{"formula": "CH2CCH(CH2)O/Rh(100) adsorption system", "xc": "r²SCAN+rVV10//rev-vdW-DF2", "remark": "the same calculation in rev-vdW-DF2 missed its lab check", "formation energy referenced to gas-phase CH4, H2O and H2 [eV]": 3.95}
{"formula": "Si(ads) on Ir(211) predosed with Si to 3.7 atoms per nm²", "case": "cell cross-section 1.09 nm^2", "xc": "optB88-vdW//rev-vdW-DF2", "remark": "the same calculation in rev-vdW-DF2 missed its lab check on clean surfaces", "formation energy with SiH4(g) and H2(g) as reference states [eV]": -1.25, "weakening of adsorption relative to the clean surface (positive if weaker) [eV]": 0.99}